organosilicate glass (SiCOH) in porous form (methyl:Si = 2:3, cell formula Si₂₇C₁₈O₄₅H₅₄), one H2 molecule, most favorable site in one cell, center to nearest glass atom 2.8 Å before insertion, shortest contact after insertion 2.78 Å for H–H
functional: r2SCAN on r2SCAN+rVV10 geometries
remark: not checked against measurements; the glass is a bond-switching model
ΔE_sol (free gas → dissolved state, negative if exothermic): -0.02 eV

AlN(0001), with NH2 on three in four of the top Al atoms and NH3 on the rest, reaction MoO2Br2 → MoO2Br2* (in which the surface's N-H bond parts), 1.00 nm² cell
functional: rev-vdW-DF2//r2SCAN+rVV10
remark: r2SCAN+rVV10 missed its lab check on barriers; the polar slab has an unscreened field
ΔE‡ relative to the separated reactants: 0.13 eV

substitutional N at the Al site 2.2 Å below the Al/Rh-terminated RhAl(110) surface, off-site relaxation of N
functional: RPBE on rescaled rev-vdW-DF2 geometries
remark: the same calculation in rev-vdW-DF2 missed its lab check on pure metals
N-on-Al defect formation energy E_f (chemical potentials: gas-phase NH₃ − 3/2 H₂ for N, elemental solid for Al): 5.40 eV
E_segr from a like site at 4.3 Å depth to this site (negative if exothermic): -0.63 eV

HCO(a) → CH(a) + O(a) on the (110) face of CsCl-prototype RuSi terminated by both Ru and Si
functional: r2SCAN+rVV10//rev-vdW-DF2
remark: not checked against measurements
reaction energy relative to isolated adsorbed species, without coadsorbate interactions: -0.56 eV

GaN(0001) surface with 3/4 ML OH and 1/4 ML H₂O atop Ga, after substitution of F for 1.0 OH per nm², reaction OH(surface) + 1/2 F2(g) → F(surface) + 1/2 O2(g) + 1/2 H2(g), periodic surface cell, 1.05 nm² in area
functional: rev-vdW-DF2//r2SCAN+rVV10
remark: not checked against measurements; the polar slab has an unscreened field; the starting surface has a lower form
mean ΔE_rxn from zero up to this coverage: -0.63 eV

interstitial H in the subsurface of Si-terminated C54-TiSi₂(111), axes a < b < c, the most weakly bound atom of an adsorbed layer of 10.3 H atoms/nm² (7 per cell), with the others left on the surface, most stable site up to 2.15 Å deep
functional: RPBE on rescaled rev-vdW-DF2 geometries
remark: the same calculation in rev-vdW-DF2 missed its lab check on pure metals; the clean surface is partly reconstructed; the layer reconstructs the surface, and other reconstructions may be lower
energy referenced to hydrogen adsorbed on the surface: 0.64 eV

Ag solute atom at the Σ9 (114) symmetric tilt grain boundary about the [1-10] axis in body-centred cubic Mo, solute coverage of one atom per 0.84 nm²
functional: PBEsol
remark: the same calculation in r2SCAN missed its lab check
segregation energy at the most stable site, relative to a substitutional site in bulk Mo (negative = favorable segregation): -1.25 eV

Si₀.₅Ge₀.₅(100)-(2×1) with the dangling bond of every dimer atom saturated by one H, Al atom (in C4H10Al; bonded to 2 C, and to Ge of the surface) of reacted AlEt3 (split into C4H10Al (on Ge) and C2H5 (on Si)), surface coverage 0.82 nm⁻²
functional: HSE06 ΔSCF on r2SCAN+rVV10 geometries
remark: not checked against measurements; one random arrangement of the alloy; other products may be lower
XPS chemical shift of Al 2p3/2 relative to aluminum bonded to 3 C in gaseous triethylaluminum (TEA): -0.98 eV

zinc-blende GaP, Ta-for-Ga substitution
functional: DD-RSH-CAM
maximum stable charge state: 2 e
lowest stable net charge: -1 e

Ir(111)-(2×2) with 0.25 ML of O in fcc sites, surface O atom (bonded to H and 2 Ir; 0.4 Å above the adsorbate-free surface's top heavy atom) beside the adsorbed product of the step Ru(EtCp)2 → C14H17Ru* + H* (Ru(EtCp)2 dissociates at a C-H bond of an ethyl's CH3), surface coverage 0.98 nm⁻²
functional: r2SCAN on r2SCAN+rVV10 geometries
remark: the product may have lower forms
ground-state partial charge on O from Bader analysis: -1.06 e
Q_Bader of O (final state, incl. core-hole charge): -0.78 e

the gas-phase dissociative ionization e⁻ + TaO2F → TaOF⁺ + O + 2 e⁻
functional: ωB97M-V//ωB97X-D3(BJ)
remark: not checked against measurements
thermochemical threshold at 0 K: 14.89 eV

Pca2₁ Hf₀.₅Zr₀.₅O₂ with an uncompensated oxygen-vacancy concentration of 3.12% of the O sublattice, (001)-oriented film, ε = 0% (biaxial), one Hf₁₆Zr₁₆O₆₂ special quasirandom structure, monodomain, x1 along the long cell axis, x3 along P referenced to fluorite
functional: PBEsol
remark: not checked against measurements
piezoelectric stress coefficient e33: -1.76 C/m²
piezoelectric stress coefficient e31: -1.34 C/m²
piezoelectric stress coefficient e32: -1.52 C/m²
piezoelectric stress coefficient e15: -0.21 C/m²
piezoelectric stress coefficient e24: 0.72 C/m²

Ta/N co-substituted rutile TiO₂ (1 Ti-site Ta and 1 O-site N per 8 f.u.), most stable configuration found, cell and ions fully relaxed, Cm symmetry, ideal rutile axes (a ≤ b)
functional: PBEsol
remark: not checked against measurements
unit-cell edge length a: 4.623 angstrom
b lattice parameter: 4.623 angstrom
lattice parameter c: 2.967 angstrom
V/f.u.: 31.71 Å^3
max(abs(α − 90°), abs(β − 90°), abs(γ − 90°)): 0.3 degrees

rock salt AlN with Ca on 4.17% of the cation sites and Zr on 4.17% of the cation sites, stress-free, one quasi-random Al44Ca2Zr2N48 cell
functional: r2SCAN+rVV10
cell volume per cation: 17.34 Å^3

reaction SiH₂(GeH₃)-H + F⁻ (Si-H cleavage, aqueous, SiGe cluster model), microsolvated by 3 extra waters, 1 mol/L etchant, associative route
functional: ωB97M-V/C-PCM//B3LYP-D4
remark: this method missed its lab check
Δ‡G at 25 °C (greatest increase from the reactants or any preceding local minimum): 112.5 kJ mol⁻¹
log10 of the Eyring rate constant per bond (s⁻¹) at 25 °C and 1 M etchant: -6.9

cubic ZnSe, interstitial O atom, μi = μi(pure element) for every species
functional: rev-vdW-DF2 with HSE06 band edges
remark: a lower state may be missing; not checked against measurements
midgap formation energy: 0.12 eV
q minimizing the formation energy E_f(q) at EF = Eg/2 above the VBM: 0.00 e

TiAl₃ in I4/mmm, unsupported (112) film with a thickness of 0.69 nm, made, D022 structure, 3 atomic layers
functional: RPBE on rescaled r2SCAN geometries
remark: this method missed its lab check on elements' work functions
electron work function: 4.00 eV

O vacancy near the SiO₂/GaN interface, polar faces of GaN, 0.7 Å into the amorphous SiO2 from interface 1, the Ga face, (0001), of GaN against SiO2, total charge 0, reaction: the O vacancy + H2 → 2 H on its cations
functional: r2SCAN
remark: one path at one site in one model; not checked against measurements
activation energy of the forward reaction: 0.34 eV
backward barrier: 1.68 eV
total-energy change from initial to final state: -1.34 eV

amorphous InGaO_x (In/Ga = 1/1), In atom (bonded to 5 O; to 6 O without the defect; 2.44 Å from the defect) at an O vacancy (charge +2; the missing O was bonded to 3 In; nearest metals In at 1.9 Å, In at 2.3 Å, In at 2.4 Å, In at 3.1 Å and Ga at 3.2 Å)
functional: LAK on r2SCAN geometries
remark: such values missed their lab check, which had only other elements; a learned potential made the glass
¹¹⁵In quadrupolar coupling constant C_Q: -180 MHz

gaseous InMe2(dmp), name: (3-dimethylaminopropyl)dimethylindium (DADI)
functional: ωB97M-V//ωB97X-D3(BJ)
remark: the ion is at best metastable
In 5p character of the excess-electron orbital in the rearranged anion: 58 %
In 5s character of the excess-electron orbital in the rearranged anion: 17 %
C 2p character of the excess-electron orbital in the rearranged anion: 10 %
H 1s character of the excess-electron orbital in the rearranged anion: 5 %
part of the additional electron's orbital in the structurally rearranged anion not attributable to the isolated atoms' occupied shells: 6 %
root-mean-square radius of the orbital occupied by the excess electron in the rearranged anion: 2.3 angstrom

amorphous HfO2 with 6.7 F per nm², ligand transfer F* + Hhfac → hfac* + HF, which hands hfac to a top Hf atom (originally bonded to 5 F and 1 O), 1.19 nm² cell
functional: RPBE//r2SCAN+rVV10
remark: r2SCAN+rVV10 missed its lab check on barriers; a higher saddle may lie on the way; a lower path may exist; one patch of a glass that a learned potential made; the barrier may be largely the molecule's release from another site; the surface is metastable, as it has a lower form
energy barrier from the adsorbed state: 0.48 eV
saddle-point energy relative to the separated reactants: 0.83 eV
Ea,rev (from the adsorbed products): 0.04 eV
effective activation energy Ea,eff (largest uphill climb from any state to a later one, desorption included): 0.83 eV

orthorhombic ZrPbO₃, Be-for-Pb substitution, at the 4g position with 4 O nearest neighbors at 2.50 Å on average
functional: r2SCAN with HSE06 band edges
remark: a lower state may be missing; may be too deep
ZPL energy for hole capture by the -2 charge state: 3.27 eV
structural relaxation energy after a defect of charge -2 captures a hole: 0.71 eV
mean phonon energy Eph for capture of a hole by the -2 charge state: 43 meV
Huang–Rhys factor (lower bound) for hole capture in the -2 charge state: 16.7
classical NMP hole-capture barrier (initial charge state -2): 2.30 eV
300 K emission peak width (FWHM) for capture of a VBM hole by the -2 charge state: 0.50 eV

CO adsorbed on β-Si3N4(0001) with 6.0 F and 6.0 NH per nm², coverage 0.67 per nm², intact
functional: r2SCAN+rVV10
net Bader charge of the adsorbate: 0.02 e
vacuum-level change caused by the adsorbate: -0.05 eV

amorphous InGaZnO4, Ga atom (bonded to 4 O and 1 H; to 4 O without the defect; 1.75 Å from the defect) at an O vacancy holding two H (charge 0; as two H on metals; the missing O was bonded to 2 Ga and 1 Zn; nearest metals Ga at 1.9 Å, Zn at 2.1 Å, Ga at 2.5 Å, Ga at 3.1 Å and Zn at 3.4 Å)
functional: r2SCAN
remark: not checked against measurements; a learned potential made the glass; with the core hole its sign may differ
Ga 1s binding energy shift in the initial-state approximation, relative to the Ga mean in the pristine film: 0.23 eV
initial-state gallium 1s core-electron binding energy minus that of the same atom without the defect: 0.34 eV